crystal, system, functional, mean bond distance of the stretching bonds [Å]
α-cristobalite SiO2(101) slab bearing 4.9 single silanols (≡Si-OH) per square nanometer of surface, "band of the symmetric Hf-O stretch of O bonded to C and Hf (mixed with the O-C stretch of CH3 bonded to O; one mode per cell) at the reacting site before the step O-Hf(OMe)3* + H2O → O-Hf(OH)(OMe)2* + MeOH (earlier: Hf(OMe)4 monomer binds at O-H and loses OMe as MeOH), A_cell = 1.6 nm²", rev-vdW-DF2, 1.935